First-principles data

With GGA-PBEsol, we obtain for AgBr4FeNa (space group P2/m, #10) an energy of mixing from Ag2FeBr4 and Na2FeBr4 in the Cmmm structure of 8.321 meV/atom, a Poisson's ratio (Hill average) of 0.318, a longitudinal speed of sound in a polycrystal of 2.832 km/s, a transverse speed of sound in a polycrystal of 1.462 km/s and an elastic Debye temperature of 163.4 K.